DFT results

Within HSE06 hybrid DFT, a Sc-for-Ti substitution (ScTi) in rhombohedral BaTiO3 is found to have a d_min(Sc–O), q = +1 of 2.02 Å, a displacement of Sc from the lattice site in charge state +1 of 0.25 Å, a d_min(Sc–O), q = -1 of 2.07 Å and a displacement of Sc from the lattice site in charge state -1 of 0.12 Å.
a lone B ad-atom on Rh(100) was studied in r2SCAN+rVV10 (remark: the program warned about an electronic state), where its shortest adatom–Rh bond length at the global-minimum site equals 2.03 Å, its height above the topmost atom of the clean surface at the most stable adsorption site equals 0.50 Å, its Bader charge at the most stable site equals 0.21 e and its absolute Hirshfeld spin moment of the adatom at its most stable site equals 0.00 μ_B.
Within r2SCAN+rVV10, the etch step (*N)(*O)2SiF + HF(g) → (*O)2SiF2 + *NH (HF breaking the Si-N back bond) on amorphous Si2N2O with 1.7 NH2, 3.4 OH and 3.4 NH per nm² (at the Si that starts bonded to F at 1.59, O at 1.62, O at 1.62 and N at 1.70 Å, whose 1.70 Å bond breaks, 1.18 nm² cell) (remark: one patch of a glass that a learned potential made; one site of one small amorphous model; the surface is metastable, as it has a lower form) is found to have a HOMO level of the slab before the etch step (E_vac = 0) of -6.01 eV and a vacuum-aligned LUMO level of the starting slab of -1.52 eV.
volume diffusion of gold in iridium was studied in DFT (PBEsol) (remark: the same calculation in r2SCAN missed its lab check), where its total activation energy for diffusion equals 4.34 eV.
The etch step (*O)2GeF2 + HF(g) + H2O(g) → (*O)GeF3 + *OH + H2O(g) (HF breaking the Ge-O back bond, with H2O as the proton's relay; once the site has reacted with 1 HF; Ge in place of the reacting Si atom) on α-cristobalite SiO2(101) with 4.9 single silanols per nm² (1.63 nm² cell) was studied in rev-vdW-DF2//r2SCAN+rVV10 (remark: not checked against measurements; other bonds change too), where its E(separated products) − E(separated reactants) at the best site found equals -0.28 eV.
Within r2SCAN meta-GGA, polar o-HfO2 co-doped on the cation sublattice with Y (6.25%) and V (6.25%) (zero external stress, one Hf28Y2V2O64 SQS supercell, one domain, index 1 for the long axis and 3 for the polar axis, pointing along P relative to fluorite) (remark: not checked against measurements) is found to have a d31 piezoelectric coefficient of -13.6 pm/V, a d32 piezoelectric coefficient of -2.8 pm/V, a d15 piezoelectric coefficient of -11.9 pm/V and a d24 piezoelectric coefficient of 8.9 pm/V.
An O atom (bonded to 2 In and 2 Ga; 2.94 Å from the defect) at an O vacancy (charge +2; the missing O was bonded to 2 In and 2 Ga; nearest metals Ga at 2.2 Å, In at 2.4 Å, In at 2.5 Å, Ga at 3.0 Å and Ga at 3.3 Å) in amorphous indium gallium zinc oxide with an atomic ratio of In:Ga:Zn = 2:3:1 was studied in r2SCAN meta-GGA (remark: such values missed their lab check; a learned potential made the glass), where its C_Q(¹⁷O) equals -1.85 MHz and its EFG asymmetry parameter η equals 0.68.
Nitrogen trapped by the carbon vacancy in NbC (No. 225) (N coordinated by 6 Nb, vacancy formation energy included, N from NH3 releasing H2, removed C referenced to elemental C) was studied in r2SCAN+rVV10 on rescaled r2SCAN geometries (remark: not checked against measurements; the defect's cell may have distorted, which slightly raises its energy), where its solution energy without ZPE correction equals -0.13 eV and its solution energy E_sol with r²SCAN ZPE equals -0.58 eV.
Within rev-vdW-DF2, CO adsorbed on bare Ru(10-10) (coverage 1.09 per nm², intact) is found to have a minimum C-Ru distance between adsorbate C and surface Ru of 1.88 Å.
Within HSE06 ΔSCF on r2SCAN+rVV10 geometries, a Cl atom (bonded to Hf) of intact adsorbed HfCl4 on bare hexagonal La2O3(0001) (coverage 0.83 per nm²) (remark: not checked against measurements; a little less sure, as it converged slowly) is found to have a ΔBE(Cl 2p3/2) vs. Cl bonded to Hf in HfCl4(g) of -2.78 eV.
Within LAK + Landauer transport, P solute at the Σ9 (114)[1-10] STGB in bcc W (interstitial impurity, 4.69 impurity atoms per nm²) (remark: the same calculation in r2SCAN missed its lab check on pure metals' clean boundaries; the solute changed the boundary's structure; may not be converged) is found to have a change in specific resistance relative to the clean grain boundary of 0.67 fΩ m², a specific resistance (resistance × area) of 2.21 fΩ m², a 1 − T̄ (T̄ = mean electron transmission probability) of 62.9 % and a Landauer–Büttiker conductance per unit area of 0.2841 ×10¹⁵ S/m².
Within r2SCAN on HSE06 geometries, an Ir interstitial defect (Ir_i) in m-HfO2 (charge 0, spin 1/2, about C1 symmetry, nucleus: Hf with 7 O at 2.11 to 2.25 Å and 1 Ir at 2.51 Å, 2.51 Å from the atom with the most spin) (remark: hardly checked against measurements for such a metal; this charge is never the stable one; the isotropic part lacks core polarization) is found to have a ¹⁷⁷Hf isotropic hyperfine parameter a_iso of -11.1 MHz and a ¹⁷⁷Hf anisotropic hyperfine parameter b (A∥ = a + 2b) of -0.75 MHz.
Within r2SCAN ΔSCF on r2SCAN+rVV10 geometries, a C atom (bonded to 3 H and C) of intact adsorbed Pt(MeCp)Me3 on bare Co(0001) (coverage 1.19 per nm²) (remark: not checked against measurements; at best metastable, as a reacted form is lower) is found to have a core-level C 1s binding-energy shift (relative to C bonded to 3 H and C in gaseous Pt(MeCp)Me3, after adding the adsorbate-free surface's work function) of -0.62 eV, an initial-state part of the C 1s shift (relative to C bonded to 3 H and C in gaseous Pt(MeCp)Me3, after adding the adsorbate-free surface's work function) of 1.26 eV and a final-state (screening) part of the C 1s shift (relative to C bonded to 3 H and C in gaseous Pt(MeCp)Me3, after adding the adsorbate-free surface's work function) of -1.88 eV.
Within r2SCAN with HSE06 band edges, interstitial Ti in Si2CN4 (Aea2) (remark: a lower state may be missing; a charge may not be stable; the carriers may be the host's own) is found to have a lowest charge state that is stable of -3 e.
Be on In's site at the P core of the Lomer edge dislocation in InP (F-43m) (Burgers vector 1/2⟨110⟩, line along ⟨110⟩, glide plane (001), core structure: 5/7 ring, one defect per 16.7 Å of line) was studied in r2SCAN meta-GGA (remark: this method missed its lab check in Si; includes the potential of a charged line, which depends on the cell; the crystal between the cell's cores is strongly sheared), where its defect–dislocation interaction energy, attraction counted as positive, Fermi energy 0.37 eV above the valence band edge equals 0.88 eV and its defect–dislocation interaction energy, attraction counted as positive, Fermi energy 0.61 eV above the valence band edge equals 0.88 eV.
A complex of the La vacancy and a Si-for-Al substitution (VLa–SiAl) in rhombohedral LaAlO3 (No. 167) (charge -2, atom: O with 1 Si at 1.79 Å, 1 Al at 1.96 Å and 3 La at 2.52 to 2.75 Å, 1.8 Å from the defect) was studied in PBEsol ΔSCF on r2SCAN geometries (remark: such values missed their lab check), where its ΔEB(O 1s) relative to the perfect crystal equals 0.05 eV.